DFT results

When the reaction CO2* → CO* + O* on Si-terminated tetragonal MoSi2(112) precovered with 7.3 O per nm² (1.24 nm² cell) is calculated with rev-vdW-DF2 (remark: this method missed its lab check on clean surfaces' barriers; the layer has a lower arrangement that the search missed; the surface itself rearranges; counts from the reactant's rearranged layer; the top may be too high, as its layer is in a higher form than the reactant's; may include a further rebuilding of the surface; any barrier to entering the layer is left out; only an estimate, as no saddle converged), the E_a,app (from the gas-phase reactant) is 0.16 eV.

We ran r2SCAN+rVV10//rev-vdW-DF2 on the reaction Si2H6* → SiH3SiH2* + H* on Mo(110) precovered with 6.2 I per nm² (1.12 nm² cell) (remark: the same calculation in rev-vdW-DF2 missed its lab check on clean surfaces' barriers; any barrier to entering the layer is left out; the saddle is mainly another motion than the bond's breaking; a reactant or product has no intact minimum) and found that its E_a,app (from the gas-phase reactant) is -0.25 eV.

When the reaction Ru(CH2CHCHCH2)(PhEt)* → Ru(cyclo[C(CH2CH2)CHCHCHCHCH])(CH2CHCHCH2)* + H* on Ru(10-15) precovered with 5.9 NH per nm² (1.69 nm² cell, PhEt: ethylbenzene) is calculated with optB88-vdW//rev-vdW-DF2 (remark: the same calculation in rev-vdW-DF2 missed its lab check on clean surfaces' barriers; the barrier may be far too high, as the path may not begin at the reactant's lowest pose; the layer rearranges into a higher form than its reference, and a lower one may exist; the search may have missed a lower arrangement of the layer), the E_a,app (from the gas-phase reactant) is -1.83 eV.

We ran r2SCAN+rVV10//rev-vdW-DF2 on the bond-breaking step HCOOH* → CHOH* + oxygen adatom on iridium (111) with a preadsorbed PF₃ density of 2.9 nm⁻² (1.03 nm² cell) (remark: the same calculation in rev-vdW-DF2 missed its lab check on clean surfaces' barriers; any barrier to entering the layer is left out) and found that its E_a,app (from the gas-phase reactant) is 0.03 eV.

We ran rev-vdW-DF2 on the reaction Al(C2H5)2(EtCp)* → Al(C2H5)(EtCp)* + C2H5* on Al/Ru-terminated RuAl(110) (remark: this method missed its lab check) and found that its E_a,app (from the gas-phase reactant) is -3.20 eV.

We ran rev-vdW-DF2 on the reaction MoO2Br2* → MoOBr2* + O* on Si-terminated Mo3Si(110) precovered with 7.4 CH3 per nm² (1.35 nm² cell) (remark: this method missed its lab check on clean surfaces' barriers; the layer has a lower arrangement that the search missed; the layer rearranges into a higher form than its reference, and a lower one may exist) and found that its E_a,app (from the gas-phase reactant) is -0.55 eV and its transition-state energy relative to that on the clean surface, both referenced to the gas phase is 2.06 eV.

We ran optB88-vdW//rev-vdW-DF2 on the reaction RhCp(CO)2* → RhCp(CO)* + CO* on Rh(211) (remark: the same calculation in rev-vdW-DF2 missed its lab check; the path may not begin at the reactant's pose; it probably has a faster way to split) and found that its E_a,app (from the gas-phase reactant) is -4.48 eV.

When the reaction Co(Me-amd)2* → Co(CH3NC(CH3)NCH2)(Me-amd)* + H* on Co/Si-terminated CoSi(100) precovered with 2.6 Me-amd per nm² (1.56 nm² cell, Me-amd: N,N'-dimethylacetamidinate) is calculated with optB88-vdW//rev-vdW-DF2 (remark: the same calculation in rev-vdW-DF2 missed its lab check on clean surfaces' barriers; the surface itself rearranges; the layer rearranges into a higher form than its reference, and a lower one may exist; any barrier to entering the layer is left out), the E_a,app (from the gas-phase reactant) is -0.66 eV.

We ran RPBE//rev-vdW-DF2 on NbBr₅* → NbBr₄* + Br* on I-precovered, Si-terminated NbSi₂(101̄2) (5.2 I/nm²) (1.53 nm² cell) (remark: the saddle has no imaginary mode on a rigid slab; the surface itself rearranges; the layer rearranges into a higher form than its reference, and a lower one may exist) and found that its E_a,app (from the gas-phase reactant) is 3.18 eV.

When SiCl₃OC(CH₃)(CHC(CH₃)(O))* → acac* + SiCl₃* over NiSi(010), Ni/Si termination, axes b < a < c (acac: acetylacetonate) is calculated with optB88-vdW//rev-vdW-DF2 (remark: the same calculation in rev-vdW-DF2 missed its lab check; the path may rise further; only an estimate, as no saddle converged), the E_a,app (from the gas-phase reactant) is -2.01 eV.

When the reaction AlH3(N(CH3)3)* → AlH2(N(CH3)3)* + H* on Al-terminated Al3Ti(110) precovered with 17.9 Ti per nm² (1.4 nm² cell) is calculated with rev-vdW-DF2 (remark: this method missed its lab check on clean surfaces' barriers; the surface itself rearranges; the program warned about an electronic state), the E_a,app (from the gas-phase reactant) is -4.26 eV and the transition-state energy relative to that on the clean surface, both referenced to the gas phase is -2.86 eV.

When the reaction Si2H6* → SiH3SiH2* + H* on Si-terminated tetragonal WSi2(112) precovered with 6.4 Br per nm² (1.24 nm² cell) is calculated with optB88-vdW//rev-vdW-DF2 (remark: the same calculation in rev-vdW-DF2 missed its lab check on clean surfaces' barriers; the layer has a lower arrangement that the search missed; the saddle has no imaginary mode on a rigid slab; the surface itself rearranges; the saddle is mainly another motion than the bond's breaking), the E_a,app (from the gas-phase reactant) is 0.70 eV and the transition-state energy relative to that on the clean surface, both referenced to the gas phase is 0.78 eV.